First-principles data

- ScYN2 (I4_1/amd, #141), (001) face, film thickness 9.3 Å: GGA-PBEsol (remark: doubtful: the gap is so narrow that the bands may be crossed or inverted) calculated Eg^dir 0.085 eV
- MgBa2AsSb (Cmc2_1, #36), (100) face, film thickness 9.5 Å: GGA-PBEsol calculated Eg^dir 0.755 eV